PBE+D3(BJ) predicts that an isolated sheet of α-magnesium chloride in R3̄m (3 ML) has a mean nearest-neighbour distance of 2.501 Å, a thickness between the outermost atoms of 14.48 Å and a mean interlayer spacing ⟨d⟩ of 5.862 Å.
PBE gives the (100) facet of hafnium titanate (HfTiO₄) in P4̄2₁m (7.1 Å thick film) an E_vac − E_CBM of 5.1 eV.
r2SCAN predicts that GaInP₂ in P3m1 has a lattice constant a of 4.001 Å and a lattice constant c of 6.621 Å.
HSE06 predicts that a neutral Mn vacancy in Mn2V2O7 in C2/m (33-atom cell) has a calculated energy gap between occupied and unoccupied states of 0.419 eV, a total magnetization of the cell of 23 μ_B and a max. atomic spin moment ms of 3.984 μ_B.
MACE-MPA-0 (machine-learned potential) predicts that the (10-10) surface of Hf3As2S3 in P-62m (6.2 Å film) has a surface energy σ of 1.5 J/m^2.
SevenNet-0+D3(BJ) (machine-learned potential) gives Mg2CdCl6 in P-31m a cell volume per atom of 24 Å3/atom.
rev-vdW-DF2 gives a sheet of CdCl2-type CoCl2 in R-3m (3 layers) a cleavage energy of 0.2 J/m^2.
r2SCAN+rVV10 gives neutral Vac_Mo in body-centered cubic molybdenum (cell size N_atoms = 32) (remark: doubtful) a density of states within about 0.4 eV of the Fermi energy of 0.578 states/eV per atom.
r2SCAN predicts that SnZn₂GeN₄ in Pc has a mean Ge–neighbor distance (4 nearest neighbors) of 1.869 Å.
r2SCAN gives Mn_Ti (site 1 of 3) in NbTi₃CN₃ in R3m (1/12 substitution) (remark: doubtful: it includes the strain energy of another functional's geometry) a substitution energy of 2.9 eV.
LDA predicts that N_C (next to 3 Si and 1 Sn) in GeSi₂C₂Sn in P3m1 (1/8 substitution) has a density of states within about 0.4 eV of the Fermi energy of 0.104 states/eV per atom.
PBEsol gives NiRuSi₄ in P4/mmm a density of states within about 0.4 eV of the Fermi energy of 0.343 states/eV per atom.
PBEsol predicts that Pt2GeSi in P4mm (remark: without LO-TO splitting) has a highest Γ-point phonon frequency of 338 cm⁻¹.
PET-OMAD-S (machine-learned potential) predicts that an isolated sheet of CdBrI in P3m1 (1L) (remark: doubtful: it includes the strain energy of another functional's geometry) has a formation enthalpy of -0.8 eV/atom.
SevenNet-0 (machine-learned potential) predicts that the (101̄0) facet of CdI2-type palladium ditelluride (7.0 Å thick film) has a surface energy σ of 0.1 J/m^2.
PBEsol predicts that an isolated sheet of molybdenum trioxide-II in P2₁/m (2 ML) has an E_vac − E_CBM of 6.8 eV. Experimentally, MoO3 (Pnma) has an electron affinity of 6.4 eV.
LDA gives neutral Vac_Ge (site 6 of 8) in SiGe₂ in P3m1 (36-atom host supercell, Ge-rich regime) (remark: doubtful: it includes the strain energy of another functional's geometry) a ΔEf of 2.7 eV.
r2SCAN+D3(BJ) gives the (010) facet of Ga₂GeSiO₇ in Cm (12.2 Å thick film) an E_vac − E_CBM of 4.6 eV.
PBE predicts that neutral Vac_W in a sheet of tungsten disulfide (WS₂) (supercell of 36 atoms at an in-plane biaxial strain of +1.2%) has an E_vac − E_CBM of 5.4 eV.
optB88-vdW predicts that Bi₂Sb₂S₃Te₃ in Cm has a cell volume per atom of 31 Å3/atom.
PBEsol predicts that the (112̄0) facet of AlInAsSb in R3m (8.8 Å thick film) has an ionization energy of 5.0 eV.
r2SCAN+rVV10 gives titanium monosilicide (TiSi) in Cmmm a density of states within about 0.2 eV of the Fermi energy of 0.511 states/eV per atom.
revTPSS gives an isolated sheet of zirconium nitride chloride (ZrNCl) an E_vac − E_CBM of 4.7 eV.
r2SCAN predicts that the (100) surface of ZrNiGe2 in Pmn21 (3.9 Å film) (remark: doubtful) has a density of states within about 0.2 eV of the Fermi energy of 0.375 states/eV per atom.
PBEsol predicts that the (100) surface of LaAuSb2 in P4/nmm (4.4 Å film) (remark: doubtful) has an E_vac − EF of 4.0 eV.
PBEsol predicts that the (010) facet of Si₂GeN₄ in P2₁/m (5.9 Å thick film) (remark: doubtful: it includes the strain energy of another functional's geometry) has a surface energy σ of 2.6 J/m^2.
PBE gives the (001) facet of NiPdGe in P4/nmm (6.2 Å thick film) (remark: doubtful) a density of states within about 0.2 eV of the Fermi energy of 0.086 states/eV per atom.
PW91 predicts that neutral Vac_N in TiScN₂ in R3̄m (cell size N_atoms = 28) has a density of states within about 0.4 eV of the Fermi energy of 0.304 states/eV per atom.
PBE+D3(BJ) gives P_Se (site 2 of 3) in GaIn₃Se₃S in P3m1 (1/12 substitution) a lattice constant a of 3.952 Å, a lattice constant c of 15.94 Å, an average distance from the dopant site to its 3 nearest neighbors of 2.498 Å and an atomic volume change ΔΩ/Ω0 of -1.349 %.
LDA predicts that a neutral Na vacancy (11-fold site) in hexagonal Na3Bi in P63/mmc (24-atom cell) (remark: doubtful) has a total magnetization of the cell of 0.016 μ_B and a max. atomic spin moment ms of 0.002 μ_B.
LDA gives PbCsBrCl₂ in Pmn2₁ a formation enthalpy of -1.7 eV/atom.
LDA predicts that neutral Vac_Hf (site 1 of 2) in TiHf₃C₄ in R3̄m (cell size N_atoms = 32) has a density of states within about 0.4 eV of the Fermi energy of 0.288 states/eV per atom.